formula	functional	interfacial energy γ [J m-2]
Ga/ZnTe(001) Schottky contact	DFT (r2SCAN)	0.455
V₃Ge/Si(111) Schottky contact	DFT (r2SCAN)	0.579
Zr/Ga₂AsSb(001) Schottky contact	DFT (r2SCAN)	-1.74
Y₃Ge₅/InGaAs₂(001) Schottky contact	DFT (r2SCAN)	-0.393